Calculated properties

amorphous SiO2 with 4.1 OH per nm², etch step (*O)2Si(OH)2 + HF(g) + H2O(g) → (*O)2SiF(OH) + H2O(g) + H2O(g) (HF replacing OH, with H2O as the proton's relay), at a site where one Si atom starts bonded to O at 1.60, O at 1.63, O at 1.64, O at 1.64 Å, 1.45 nm² cell by ωB97M-V//r²SCAN+rVV10 with a CCSD(T) cluster correction (remark: not checked against measurements; one patch of a glass that a learned potential made; one site of one small amorphous model; the surface is metastable, as it has a lower form) => co-adsorption energy of both molecules before reaction (negative if bound) -1.23 eV, net reaction energy including product desorption, relative to the separated reactants -0.25 eV, E(adsorbed products) − E(separated reactants) -1.07 eV, total desorption energy of both gaseous products 0.83 eV